First-principles data

We ran DFT-r2SCAN on the O atom (of those within 4 Å) whose 1s level changes most at interstitial H (charge -1) in amorphous In-Ga-Zn oxide (In:Ga:Zn = 2:2:1) (remark: such values missed their lab check; a learned potential made the glass; some sites aren't minima in HSE06; some sites include a lasting rearrangement of the glass; most sites probably have a lower form) and found that its absolute value of C_Q(¹⁷O), averaged over 32 sites is 4.05 MHz, its minimum magnitude of the ¹⁷O quadrupolar coupling constant C_Q over 32 sites is 1.38 MHz, its upper end of the range of ¹⁷O C_Q magnitudes across 32 sites is 6.19 MHz, its ¹⁷O NQCC (C_Q) magnitude scatter (1σ, N = 32 sites) is 1.41 MHz, its mean abs(C_Q) of ¹⁷O bonded to 2 In and 1 Ga (3 sites) is 4.94 MHz and its size of the quadrupole coupling C_Q of ¹⁷O (mean over the 3 sites where it's bonded to 3 In) is 4.98 MHz. We ran HSE06 on r2SCAN geometries on the O atom (of those within 4 Å) whose 1s level changes most at an O vacancy holding one H (charge -1; with two electrons trapped on metals) in amorphous InGaZnO4 (cooled at 270 K/ps) (remark: such values missed their lab check; a learned potential made the glass; most sites may ionize in a larger cell; some sites aren't minima in HSE06; most sites include a lasting rearrangement of the glass; most sites are probably less stable than at charge +1) and found that its absolute value of C_Q(¹⁷O), averaged over 22 sites is 4.21 MHz, its minimum magnitude of the ¹⁷O quadrupolar coupling constant C_Q over 22 sites is 2.19 MHz, its upper end of the range of ¹⁷O C_Q magnitudes across 22 sites is 6.23 MHz, its ¹⁷O NQCC (C_Q) magnitude scatter (1σ, N = 22 sites) is 1.18 MHz, its mean abs(C_Q) of ¹⁷O bonded to 1 In and 2 Ga (3 sites) is 4.42 MHz and its size of the quadrupole coupling C_Q of ¹⁷O (mean over the 3 sites where it's bonded to 1 In, 1 Ga and 1 Zn) is 4.50 MHz. When the O atom (of those within 4 Å) whose 1s level changes most at interstitial H (charge -1) in In-Ga-Zn oxide (amorphous, 2:1:3 metal atomic ratio) is calculated with HSE06 on r2SCAN geometries (remark: such values missed their lab check; a learned potential made the glass; some sites aren't minima in HSE06; some sites include a lasting rearrangement of the glass; most sites probably have a lower form), the absolute value of C_Q(¹⁷O), averaged over 8 sites is 3.72 MHz, the minimum magnitude of the ¹⁷O quadrupolar coupling constant C_Q over 8 sites is 1.94 MHz, the upper end of the range of ¹⁷O C_Q magnitudes across 8 sites is 5.44 MHz and the ¹⁷O NQCC (C_Q) magnitude scatter (1σ, N = 8 sites) is 1.25 MHz. We ran LAK on r2SCAN geometries on the O atom (of those within 4 Å) whose 1s level changes most at an O vacancy (charge +2) in amorphous oxide of In and Zn in the atomic ratio 1:3 (remark: such values missed their lab check; a learned potential made the glass; some sites include a lasting rearrangement of the glass) and found that its size of the quadrupole coupling C_Q of ¹⁷O (mean over the 3 sites where it's bonded to 4 Zn) is 3.19 MHz. When a hydroxyl's O at interstitial H (charge +1) in In-Ga-Zn oxide (amorphous, 1:1:4 metal atomic ratio) is calculated with DFT-r2SCAN (remark: such values missed their lab check; a learned potential made the glass; some sites include a lasting rearrangement of the glass), the size of the quadrupole coupling C_Q of ¹⁷O (mean over the 3 sites where it's bonded to 3 Zn) is 4.92 MHz. When the O atom (of those within 4 Å) whose 1s level changes most at an O vacancy holding two H (charge 0) in amorphous In-Ga-Zn oxide (In:Ga:Zn = 4:2:3) is calculated with LAK on r2SCAN geometries (remark: such values missed their lab check; a learned potential made the glass), the absolute value of C_Q(¹⁷O), averaged over 5 sites is 3.08 MHz, the minimum magnitude of the ¹⁷O quadrupolar coupling constant C_Q over 5 sites is 1.55 MHz, the upper end of the range of ¹⁷O C_Q magnitudes across 5 sites is 5.17 MHz and the ¹⁷O NQCC (C_Q) magnitude scatter (1σ, N = 5 sites) is 1.64 MHz. We ran DFT-r2SCAN on the O atom (of those within 4 Å) whose 1s level changes most at an O vacancy holding two H (charge 0) in In-Ga-Zn oxide (amorphous, 5:1:3 metal atomic ratio) (remark: such values missed their lab check; a learned potential made the glass; some sites include a lasting rearrangement of the glass) and found that its absolute value of C_Q(¹⁷O), averaged over 4 sites is 2.93 MHz, its minimum magnitude of the ¹⁷O quadrupolar coupling constant C_Q over 4 sites is 1.80 MHz, its upper end of the range of ¹⁷O C_Q magnitudes across 4 sites is 4.71 MHz and its ¹⁷O NQCC (C_Q) magnitude scatter (1σ, N = 4 sites) is 1.36 MHz. When the O atom (of those within 4 Å) whose 1s level changes most at an O vacancy holding one H (charge +1) in In-Ga-Zn oxide (amorphous, 3:1:1 metal atomic ratio) is calculated with LAK on r2SCAN geometries (remark: such values missed their lab check; a learned potential made the glass; some sites include a lasting rearrangement of the glass), the absolute value of C_Q(¹⁷O), averaged over 12 sites is 3.23 MHz, the minimum magnitude of the ¹⁷O quadrupolar coupling constant C_Q over 12 sites is 1.96 MHz, the upper end of the range of ¹⁷O C_Q magnitudes across 12 sites is 5.03 MHz and the ¹⁷O NQCC (C_Q) magnitude scatter (1σ, N = 12 sites) is 1.07 MHz. We ran LAK on r2SCAN geometries on the O atom (of those within 4 Å) whose 1s level changes most at an O vacancy holding one H (charge +1) in In-Ga-Zn oxide (amorphous, 4:1:1 metal atomic ratio) (remark: such values missed their lab check; a learned potential made the glass; some sites include a lasting rearrangement of the glass) and found that its absolute value of C_Q(¹⁷O), averaged over 12 sites is 3.13 MHz, its minimum magnitude of the ¹⁷O quadrupolar coupling constant C_Q over 12 sites is 1.64 MHz, its upper end of the range of ¹⁷O C_Q magnitudes across 12 sites is 5.01 MHz and its ¹⁷O NQCC (C_Q) magnitude scatter (1σ, N = 12 sites) is 1.10 MHz. When a hydroxyl's O at interstitial H (charge +1) in amorphous oxide of In and Ga in the atomic ratio 1:5 is calculated with DFT-r2SCAN (remark: such values missed their lab check; a learned potential made the glass; some sites include a lasting rearrangement of the glass), the absolute value of C_Q(¹⁷O), averaged over 8 sites is 6.23 MHz, the minimum magnitude of the ¹⁷O quadrupolar coupling constant C_Q over 8 sites is 4.92 MHz, the upper end of the range of ¹⁷O C_Q magnitudes across 8 sites is 7.42 MHz, the ¹⁷O NQCC (C_Q) magnitude scatter (1σ, N = 8 sites) is 1.00 MHz, the size of the quadrupole coupling C_Q of ¹⁷O (mean over the 4 sites where it's bonded to 2 Ga) is 6.72 MHz and the mean abs(C_Q) of ¹⁷O bonded to 1 In and 1 Ga (3 sites) is 5.90 MHz. We ran DFT-r2SCAN on the O atom (of those within 4 Å) whose 1s level changes most at interstitial H (charge -1) in amorphous oxide of Ga and Zn in the atomic ratio 1:2 (remark: such values missed their lab check; a learned potential made the glass; some sites include a lasting rearrangement of the glass; most sites probably have a lower form) and found that its absolute value of C_Q(¹⁷O), averaged over 8 sites is 4.49 MHz, its minimum magnitude of the ¹⁷O quadrupolar coupling constant C_Q over 8 sites is 1.36 MHz, its upper end of the range of ¹⁷O C_Q magnitudes across 8 sites is 6.37 MHz and its ¹⁷O NQCC (C_Q) magnitude scatter (1σ, N = 8 sites) is 1.98 MHz. We ran HSE06 on r2SCAN geometries on a hydroxyl's O at interstitial H (charge +1) in In-Ga-Zn oxide (amorphous, 3:1:2 metal atomic ratio) (remark: such values missed their lab check; a learned potential made the glass; some sites aren't minima in HSE06; some sites include a lasting rearrangement of the glass) and found that its size of the quadrupole coupling C_Q of ¹⁷O (mean over the 5 sites where it's bonded to 3 In) is 5.33 MHz. When the O atom (of those within 4 Å) whose 1s level changes most at an O vacancy (charge +2) in In-Ga-Zn oxide (amorphous, 1:3:2 metal atomic ratio) is calculated with DFT-r2SCAN (remark: such values missed their lab check; a learned potential made the glass; some sites include a lasting rearrangement of the glass), the absolute value of C_Q(¹⁷O), averaged over 19 sites is 4.32 MHz, the minimum magnitude of the ¹⁷O quadrupolar coupling constant C_Q over 19 sites is 1.90 MHz, the upper end of the range of ¹⁷O C_Q magnitudes across 19 sites is 6.33 MHz, the ¹⁷O NQCC (C_Q) magnitude scatter (1σ, N = 19 sites) is 1.27 MHz, the mean abs(C_Q) of ¹⁷O bonded to 2 Ga and 1 Zn (5 sites) is 4.62 MHz and the size of the quadrupole coupling C_Q of ¹⁷O (mean over the 3 sites where it's bonded to 3 Ga) is 4.98 MHz. We ran LAK on r2SCAN geometries on the O atom (of those within 4 Å) whose 1s level changes most at an O vacancy (charge +2) in amorphous oxide of In and Zn in the atomic ratio 5:1 (remark: such values missed their lab check; a learned potential made the glass; some sites aren't minima in HSE06; some sites include a lasting rearrangement of the glass) and found that its absolute value of C_Q(¹⁷O), averaged over 8 sites is 3.01 MHz, its minimum magnitude of the ¹⁷O quadrupolar coupling constant C_Q over 8 sites is 1.34 MHz, its upper end of the range of ¹⁷O C_Q magnitudes across 8 sites is 5.43 MHz and its ¹⁷O NQCC (C_Q) magnitude scatter (1σ, N = 8 sites) is 1.51 MHz. When the O atom (of those within 4 Å) whose 1s level changes most at an O vacancy (charge 0) in amorphous oxide of Ga and Zn in the atomic ratio 5:1 is calculated with HSE06 on r2SCAN geometries (remark: such values missed their lab check; a learned potential made the glass), the absolute value of C_Q(¹⁷O), averaged over 7 sites is 4.77 MHz, the minimum magnitude of the ¹⁷O quadrupolar coupling constant C_Q over 7 sites is 2.46 MHz, the upper end of the range of ¹⁷O C_Q magnitudes across 7 sites is 5.77 MHz and the ¹⁷O NQCC (C_Q) magnitude scatter (1σ, N = 7 sites) is 1.19 MHz. When the O atom (of those within 4 Å) whose 1s level changes most at interstitial H (charge -1) in amorphous In-Ga-Zn oxide (In:Ga:Zn = 1:2:1) is calculated with HSE06 on r2SCAN geometries (remark: such values missed their lab check; a learned potential made the glass; most sites include a lasting rearrangement of the glass; most sites probably have a lower form), the absolute value of C_Q(¹⁷O), averaged over 15 sites is 3.88 MHz, the minimum magnitude of the ¹⁷O quadrupolar coupling constant C_Q over 15 sites is 2.75 MHz, the upper end of the range of ¹⁷O C_Q magnitudes across 15 sites is 5.66 MHz and the ¹⁷O NQCC (C_Q) magnitude scatter (1σ, N = 15 sites) is 0.90 MHz. When the O atom (of those within 4 Å) whose 1s level changes most at an O vacancy holding one H (charge -1; with two electrons trapped on metals) in In-Ga-Zn oxide (amorphous, 1:3:6 metal atomic ratio) is calculated with LAK on r2SCAN geometries (remark: such values missed their lab check; a learned potential made the glass; some sites may ionize in a larger cell; some sites aren't minima in HSE06; some sites include a lasting rearrangement of the glass; most sites are probably less stable than at charge +1), the absolute value of C_Q(¹⁷O), averaged over 12 sites is 3.00 MHz, the minimum magnitude of the ¹⁷O quadrupolar coupling constant C_Q over 12 sites is 0.95 MHz, the upper end of the range of ¹⁷O C_Q magnitudes across 12 sites is 4.96 MHz and the ¹⁷O NQCC (C_Q) magnitude scatter (1σ, N = 12 sites) is 1.50 MHz. We ran LAK on r2SCAN geometries on the O atom (of those within 4 Å) whose 1s level changes most at an O vacancy holding one H (charge +1) in amorphous oxide of Ga and Zn in the atomic ratio 1:5 (remark: such values missed their lab check; a learned potential made the glass; some sites include a lasting rearrangement of the glass) and found that its absolute value of C_Q(¹⁷O), averaged over 6 sites is 3.83 MHz, its minimum magnitude of the ¹⁷O quadrupolar coupling constant C_Q over 6 sites is 1.96 MHz, its upper end of the range of ¹⁷O C_Q magnitudes across 6 sites is 5.75 MHz and its ¹⁷O NQCC (C_Q) magnitude scatter (1σ, N = 6 sites) is 1.57 MHz. When the O atom (of those within 4 Å) whose 1s level changes most at an O vacancy (charge 0) in In-Ga-Zn oxide (amorphous, 5:1:6 metal atomic ratio) is calculated with LAK on r2SCAN geometries (remark: such values missed their lab check; a learned potential made the glass; some sites may ionize in a larger cell; some sites include a lasting rearrangement of the glass), the absolute value of C_Q(¹⁷O), averaged over 15 sites is 2.83 MHz, the minimum magnitude of the ¹⁷O quadrupolar coupling constant C_Q over 15 sites is 0.92 MHz, the upper end of the range of ¹⁷O C_Q magnitudes across 15 sites is 5.19 MHz and the ¹⁷O NQCC (C_Q) magnitude scatter (1σ, N = 15 sites) is 1.18 MHz. We ran HSE06 on r2SCAN geometries on the O atom (of those within 4 Å) whose 1s level changes most at an O vacancy (charge +2) in In-Ga-Zn oxide (amorphous, 3:2:1 metal atomic ratio) (remark: such values missed their lab check; a learned potential made the glass; some sites include a lasting rearrangement of the glass) and found that its absolute value of C_Q(¹⁷O), averaged over 8 sites is 4.11 MHz, its minimum magnitude of the ¹⁷O quadrupolar coupling constant C_Q over 8 sites is 2.11 MHz, its upper end of the range of ¹⁷O C_Q magnitudes across 8 sites is 5.70 MHz and its ¹⁷O NQCC (C_Q) magnitude scatter (1σ, N = 8 sites) is 1.33 MHz. When the O atom (of those within 4 Å) whose 1s level changes most at an O vacancy holding one H (charge -1; with two electrons trapped on metals) in In-Ga-Zn oxide (amorphous, 10:1:1 metal atomic ratio) is calculated with HSE06 on r2SCAN geometries (remark: such values missed their lab check; a learned potential made the glass; most sites may ionize in a larger cell; some sites include a lasting rearrangement of the glass; most sites are probably less stable than at charge +1), the absolute value of C_Q(¹⁷O), averaged over 9 sites is 4.01 MHz, the minimum magnitude of the ¹⁷O quadrupolar coupling constant C_Q over 9 sites is 0.73 MHz, the upper end of the range of ¹⁷O C_Q magnitudes across 9 sites is 6.49 MHz and the ¹⁷O NQCC (C_Q) magnitude scatter (1σ, N = 9 sites) is 1.77 MHz. We ran LAK on r2SCAN geometries on the O atom (of those within 4 Å) whose 1s level changes most at an O vacancy (charge +2) in In-Ga-Zn oxide (amorphous, 1:4:1 metal atomic ratio) (remark: such values missed their lab check; a learned potential made the glass; some sites include a lasting rearrangement of the glass) and found that its absolute value of C_Q(¹⁷O), averaged over 8 sites is 4.37 MHz, its minimum magnitude of the ¹⁷O quadrupolar coupling constant C_Q over 8 sites is 3.19 MHz, its upper end of the range of ¹⁷O C_Q magnitudes across 8 sites is 6.32 MHz and its ¹⁷O NQCC (C_Q) magnitude scatter (1σ, N = 8 sites) is 1.10 MHz. When the O atom (of those within 4 Å) whose 1s level changes most at interstitial H (charge -1) in amorphous oxide of In and Zn in the atomic ratio 1:2 is calculated with HSE06 on r2SCAN geometries (remark: such values missed their lab check; a learned potential made the glass; some sites may ionize in a larger cell; some sites aren't minima in HSE06; some sites include a lasting rearrangement of the glass; most sites probably have a lower form), the absolute value of C_Q(¹⁷O), averaged over 8 sites is 2.89 MHz, the minimum magnitude of the ¹⁷O quadrupolar coupling constant C_Q over 8 sites is 1.12 MHz, the upper end of the range of ¹⁷O C_Q magnitudes across 8 sites is 5.13 MHz and the ¹⁷O NQCC (C_Q) magnitude scatter (1σ, N = 8 sites) is 1.25 MHz. When the O atom (of those within 4 Å) whose 1s level changes most at interstitial H (charge -1) in amorphous In-Ga oxide (In:Ga = 3:1) is calculated with DFT-r2SCAN (remark: such values missed their lab check; a learned potential made the glass; some sites aren't minima in HSE06; some sites include a lasting rearrangement of the glass; most sites probably have a lower form), the absolute value of C_Q(¹⁷O), averaged over 16 sites is 4.30 MHz, the minimum magnitude of the ¹⁷O quadrupolar coupling constant C_Q over 16 sites is 2.26 MHz, the upper end of the range of ¹⁷O C_Q magnitudes across 16 sites is 6.30 MHz, the ¹⁷O NQCC (C_Q) magnitude scatter (1σ, N = 16 sites) is 1.36 MHz, the mean abs(C_Q) of ¹⁷O bonded to 2 In and 1 Ga (5 sites) is 5.09 MHz and the size of the quadrupole coupling C_Q of ¹⁷O (mean over the 3 sites where it's bonded to 3 In) is 5.05 MHz. We ran HSE06 on r2SCAN geometries on the O atom (of those within 4 Å) whose 1s level changes most at an O vacancy holding two H (charge 0) in In-Ga-Zn oxide (amorphous, 2:1:1 metal atomic ratio) (remark: such values missed their lab check; a learned potential made the glass; some sites include a lasting rearrangement of the glass) and found that its absolute value of C_Q(¹⁷O), averaged over 6 sites is 2.60 MHz, its minimum magnitude of the ¹⁷O quadrupolar coupling constant C_Q over 6 sites is 1.58 MHz, its upper end of the range of ¹⁷O C_Q magnitudes across 6 sites is 3.59 MHz and its ¹⁷O NQCC (C_Q) magnitude scatter (1σ, N = 6 sites) is 0.65 MHz. When the O atom (of those within 4 Å) whose 1s level changes most at an O vacancy (charge 0) in In-Ga-Zn oxide (amorphous, 2:1:2 metal atomic ratio) is calculated with LAK on r2SCAN geometries (remark: such values missed their lab check; a learned potential made the glass; some sites may ionize in a larger cell), the absolute value of C_Q(¹⁷O), averaged over 16 sites is 3.20 MHz, the minimum magnitude of the ¹⁷O quadrupolar coupling constant C_Q over 16 sites is 0.63 MHz, the upper end of the range of ¹⁷O C_Q magnitudes across 16 sites is 4.85 MHz, the ¹⁷O NQCC (C_Q) magnitude scatter (1σ, N = 16 sites) is 1.25 MHz, the mean abs(C_Q) of ¹⁷O bonded to 2 Ga and 1 Zn (4 sites) is 4.11 MHz and the mean abs(C_Q) of ¹⁷O bonded to 2 In and 2 Zn (4 sites) is 2.79 MHz. When a hydroxyl's O at interstitial H (charge +1) in amorphous Ga2O3 is calculated with LAK on r2SCAN geometries (remark: such values missed their lab check; a learned potential made the glass; some sites include a lasting rearrangement of the glass), the absolute value of C_Q(¹⁷O), averaged over 16 sites is 6.10 MHz, the minimum magnitude of the ¹⁷O quadrupolar coupling constant C_Q over 16 sites is 3.43 MHz, the upper end of the range of ¹⁷O C_Q magnitudes across 16 sites is 7.58 MHz and the ¹⁷O NQCC (C_Q) magnitude scatter (1σ, N = 16 sites) is 1.01 MHz. When the O atom (of those within 4 Å) whose 1s level changes most at an O vacancy (charge 0) in amorphous oxide of In and Zn in the atomic ratio 1:5 is calculated with HSE06 on r2SCAN geometries (remark: such values missed their lab check; a learned potential made the glass; some sites may ionize in a larger cell), the absolute value of C_Q(¹⁷O), averaged over 8 sites is 2.86 MHz, the minimum magnitude of the ¹⁷O quadrupolar coupling constant C_Q over 8 sites is 1.33 MHz, the upper end of the range of ¹⁷O C_Q magnitudes across 8 sites is 4.46 MHz, the ¹⁷O NQCC (C_Q) magnitude scatter (1σ, N = 8 sites) is 1.15 MHz, the mean abs(C_Q) of ¹⁷O bonded to 1 In and 3 Zn (3 sites) is 3.45 MHz and the size of the quadrupole coupling C_Q of ¹⁷O (mean over the 3 sites where it's bonded to 4 Zn) is 2.25 MHz. We ran DFT-r2SCAN on the O atom (of those within 4 Å) whose 1s level changes most at an O vacancy holding one H (charge -1; with two electrons trapped on metals) in amorphous oxide of Ga and Zn in the atomic ratio 1:1 (remark: such values missed their lab check; a learned potential made the glass; most sites are probably less stable than at charge +1) and found that its absolute value of C_Q(¹⁷O), averaged over 6 sites is 4.26 MHz, its minimum magnitude of the ¹⁷O quadrupolar coupling constant C_Q over 6 sites is 1.74 MHz, its upper end of the range of ¹⁷O C_Q magnitudes across 6 sites is 5.25 MHz and its ¹⁷O NQCC (C_Q) magnitude scatter (1σ, N = 6 sites) is 1.29 MHz. When the O atom (of those within 4 Å) whose 1s level changes most at an O vacancy holding two H (charge 0) in In-Ga-Zn oxide (amorphous, 1:1:2 metal atomic ratio) is calculated with DFT-r2SCAN (remark: such values missed their lab check; a learned potential made the glass; some sites include a lasting rearrangement of the glass), the absolute value of C_Q(¹⁷O), averaged over 5 sites is 3.12 MHz, the minimum magnitude of the ¹⁷O quadrupolar coupling constant C_Q over 5 sites is 1.76 MHz, the upper end of the range of ¹⁷O C_Q magnitudes across 5 sites is 5.32 MHz and the ¹⁷O NQCC (C_Q) magnitude scatter (1σ, N = 5 sites) is 1.61 MHz. When the O atom (of those within 4 Å) whose 1s level changes most at interstitial H (charge -1) in amorphous oxide of Ga and Zn in the atomic ratio 2:1 is calculated with DFT-r2SCAN (remark: such values missed their lab check; a learned potential made the glass; most sites include a lasting rearrangement of the glass; most sites probably have a lower form), the absolute value of C_Q(¹⁷O), averaged over 6 sites is 4.29 MHz, the minimum magnitude of the ¹⁷O quadrupolar coupling constant C_Q over 6 sites is 3.01 MHz, the upper end of the range of ¹⁷O C_Q magnitudes across 6 sites is 5.22 MHz and the ¹⁷O NQCC (C_Q) magnitude scatter (1σ, N = 6 sites) is 1.01 MHz. When a hydroxyl's O at interstitial H (charge +1) in amorphous oxide of In and Ga in the atomic ratio 1:1 is calculated with HSE06 on r2SCAN geometries (remark: such values missed their lab check; a learned potential made the glass; some sites include a lasting rearrangement of the glass), the size of the quadrupole coupling C_Q of ¹⁷O (mean over the 3 sites where it's bonded to 3 In) is 5.29 MHz and the mean abs(C_Q) of ¹⁷O bonded to 1 In and 1 Ga (4 sites) is 5.71 MHz.